Computed values

Within HSE06 hybrid DFT, CrGeWO6 (No. 102) is found to have a calculated energy band gap of 2.05 eV.
CuInSb2Se5 (Cmc21) was studied in r²SCAN+rVV10 shifted to the HSE06 gap, where its calculated onset–gap separation (E_onset − E_gap) equals 0.41 eV, its lowest photon energy with direct absorption coefficient α_dir ≥ 10 μm⁻¹ equals 1.83 eV, its α_direct at λ = 589 nm equals 30 per μm and its ideal solar conversion efficiency of a 0.5 micron thick PV cell without phonon-assisted absorption equals 20.4 %.
Np3HgRb2S8 (No. 160) was studied in r²SCAN+rVV10, where its enthalpy of formation equals -1.50 eV atom⁻¹.
Pd4La3Si4 (No. 71) was studied in r2SCAN meta-GGA, where its enthalpy of formation equals -0.98 eV atom⁻¹.